Calculations on SrHfO3 [Amm2] (at 10 GPa) with DFT-r2SCAN (remark: doubtful: it includes the strain energy of another functional's geometry) yield an enthalpy relative to the R3m structure of -0.24 meV/atom.
With r2SCAN+rVV10, we obtain for WS2 [P63/mmc] (at 3 GPa) (remark: doubtful: it includes the strain energy of another functional's geometry) an enthalpy relative to the R3m structure of -0.74 meV/atom.
With DFT-PBEsol, we obtain for ZnS [Fm-3m] (at 12 GPa) an enthalpy relative to the R3m structure of 42.34 meV/atom.